## 5-layer stack of WS2 in AbA CaC AcA BaB AbA stacking, stacking notation starts at the bottom, capitals mark anions
r2SCAN+rVV10 results
remark: not checked against measurements
conduction band minimum relative to the vacuum above (at 0.53 of the way from Γ to K): -4.048 eV
share of the conduction band minimum on layer 1 from the bottom: 3 %
share of the conduction band minimum on layer 2 from the bottom: 16 %
share of the conduction band minimum on layer 3 from the bottom: 27 %
share of the conduction band minimum on layer 4 from the bottom: 37 %
share of the conduction band minimum on layer 5 from the bottom: 18 %

## a 5-layer stack of BN in Ab Bc Ca Ab Ba stacking, sites lettered from the bottom, anions in capitals
r2SCAN+rVV10 results
remark: not checked against measurements
conduction band minimum relative to the vacuum above (at M): -1.197 eV
share of the conduction band minimum on layer 1 from the bottom: 1 %
share of the conduction band minimum on layer 2 from the bottom: 8 %
share of the conduction band minimum on layer 3 from the bottom: 25 %
share of the conduction band minimum on layer 4 from the bottom: 44 %
share of the conduction band minimum on layer 5 from the bottom: 22 %

## a 5-layer stack of WSe2 in AbA CaC AcA CaC AcA stacking, sites lettered from the bottom, anions in capitals
r2SCAN+rVV10 results
remark: not checked against measurements
conduction band minimum relative to the vacuum above (at 0.53 of the way from Γ to K): -3.847 eV
share of the conduction band minimum on layer 1 from the bottom: 4 %
share of the conduction band minimum on layer 2 from the bottom: 21 %
share of the conduction band minimum on layer 3 from the bottom: 35 %
share of the conduction band minimum on layer 4 from the bottom: 29 %
share of the conduction band minimum on layer 5 from the bottom: 10 %

## a 5-layer stack of MoS2 in AbA BcB CbC BcB CaC stacking, sites lettered from the bottom, anions in capitals
HSE06 on r2SCAN+rVV10 geometries results
remark: not checked against measurements
conduction band minimum relative to the vacuum above (at K): -4.316 eV
share of the conduction band minimum on layer 1 from the bottom: 100 %
share of the conduction band minimum on layer 2 from the bottom: 0.00 %
share of the conduction band minimum on layer 3 from the bottom: 0.00 %
share of the conduction band minimum on layer 4 from the bottom: 0.00 %
share of the conduction band minimum on layer 5 from the bottom: 0.00 %